Within ωB97X-D3(BJ), gaseous NbF4(NHtBu) (name: (tert-butylamido)tetrafluoroniobium) is found to have a shortest Nb–F bond length (central atom to ligand) of 1.864 angstrom, a maximum centre-to-ligand Nb–F distance of 1.880 angstrom, a Nb–N distance of 1.920 angstrom, a smallest ∠(F–Nb–F) of 90 °, a largest F–Nb–F bond angle of 179 ° and a θ_min(F–Nb–N) of 89 °.